Simulation summary

formula  case  functional  remark  result
TiO₂ in the rutile structure with Be on 1 of the Ti sites and F on 2 of the O sites in 8 formula units  lowest-energy arrangement identified, zero stress, space group Cm (No. 8)  r2SCAN+rVV10  not checked against measurements  normalised weight w_O at the valence band edge 0.94; fractional contribution of titanium to the conduction band edge 0.94; fractional contribution of oxygen to the conduction band edge 0.05
rutile-structured TiO₂ with Ti-site co-substitution of 1 In and 1 Ta per 8-f.u. supercell  stress-free P1 structure, lowest-energy arrangement identified  r2SCAN+rVV10  not checked against measurements; functionals give different space groups  normalised weight w_O at the valence band edge 0.98; fractional contribution of titanium to the conduction band edge 0.92; fractional contribution of oxygen to the conduction band edge 0.05
rutile-structured TiO₂ with Ti-site co-substitution of 1 Y and 1 P per 8-f.u. supercell  stress-free P1 structure, lowest-energy arrangement identified  r2SCAN+rVV10  not checked against measurements  normalised weight w_O at the valence band edge 0.97; fractional contribution of titanium to the conduction band edge 0.93; fractional contribution of oxygen to the conduction band edge 0.07
Ruddlesden-Popper-type Sr₂HfO₄  (001)-oriented film, -2% in-plane biaxial strain, Pbca phase  r2SCAN+rVV10  not checked against measurements  normalised weight w_O at the valence band edge 0.93; normalised weight w_Sr at the valence band edge 0.05; fractional contribution of strontium to the conduction band edge 0.61; fractional contribution of oxygen to the conduction band edge 0.22; fractional contribution of hafnium to the conduction band edge 0.17
rutile-structured TiO₂ with Ti-site co-substitution of 1 Y and 1 Ta per 16-f.u. supercell  lowest-energy arrangement identified, zero stress, space group Cm (No. 8)  r2SCAN+rVV10  not checked against measurements; the rutile cell can't hold a distortion that may lower it  normalised weight w_O at the valence band edge 0.97; fractional contribution of titanium to the conduction band edge 0.87; fractional contribution of tantalum to the conduction band edge 0.07; fractional contribution of oxygen to the conduction band edge 0.06
rutile cell of 8 TiO₂ formula units in which silicon replaces 3 of the titanium atoms  P-1, one SQS, σij = 0  r2SCAN+rVV10  not checked against measurements; functionals give different space groups  normalised weight w_O at the valence band edge 0.97; fractional contribution of titanium to the conduction band edge 0.89; fractional contribution of oxygen to the conduction band edge 0.09
(111) superlattice composed of the perovskites SrTiO₃ and LaScO₃  3 + 1 cation layers per period, relaxed at zero stress, P1  r2SCAN+rVV10  not checked against measurements; its symmetry isn't settled  normalised weight w_O at the valence band edge 0.96; fractional contribution of titanium to the conduction band edge 0.85; fractional contribution of oxygen to the conduction band edge 0.06; fractional contribution of scandium to the conduction band edge 0.05
(111) superlattice composed of the perovskites SrTiO₃ and SrZrO₃  1/1 cation-plane stacking, zero stress, P21/c symmetry  r2SCAN+rVV10  not checked against measurements  normalised weight w_O at the valence band edge 0.96; fractional contribution of titanium to the conduction band edge 0.73; fractional contribution of zirconium to the conduction band edge 0.18
Al-doped rutile TiO₂ with 1 Al replacing Ti and 1 interstitial H per 8 formula units  lowest-energy configuration found, (101) film coherently strained to SnO₂, space group P1  r2SCAN+rVV10  not checked against measurements; for one orientation of the dopants  normalised weight w_O at the valence band edge 0.96; fractional contribution of titanium to the conduction band edge 0.93; fractional contribution of oxygen to the conduction band edge 0.06
rutile TiO2 with 2 La for Ti and 1 O vacancy in 8 formula units  lowest arrangement found, (001) film at +2% biaxial strain, space group P1  r2SCAN+rVV10  not checked against measurements; the rutile cell is partly reconstructed  normalised weight w_O at the valence band edge 0.96; fractional contribution of titanium to the conduction band edge 0.89; fractional contribution of oxygen to the conduction band edge 0.10
(001) rs-MgO/rs-CaO SL  2/2 cation-plane stacking, zero stress, P4/nmm symmetry  r2SCAN+rVV10  not checked against measurements  normalised weight w_O at the valence band edge 0.99; fractional contribution of calcium to the conduction band edge 0.97
perovskite CaTiO₃ with 2 substitutional Al_Ti and 1 V_O in 8 formula units  stress-free P1 structure, lowest-energy arrangement identified  r2SCAN+rVV10  not checked against measurements  normalised weight w_O at the valence band edge 0.95; fractional contribution of titanium to the conduction band edge 0.95